Formula; Space group; Theory; Result
K3USn2Te6; C2/m; r2SCAN+rVV10; "shortest U–Te distance 3.01 Å; shortest Sn–Te distance 3.16 Å; shortest K–Te distance 3.47 Å"
LaCoSb; Cmcm; r²SCAN; "shortest Co–Sb distance 2.54 Å; shortest La–Co distance 3.23 Å"